According to PBEsol, Ba2ZrTiN4 [I-4] has a computed E_gap of 2.04 eV.
According to LDA (VWN), Ca2Pt3Sb [R-3m] has a density of states within about 0.2 eV of the Fermi energy of 0.429 states/eV per atom.
At the r²SCAN level, Hf2Nb2VN5 [P3m1] shows a volume of 10.8 Å3/atom.
According to PET-OMAD-S (machine-learned potential), MgHfIrAl [F-43m] has a volume of 16.3 Å3/atom.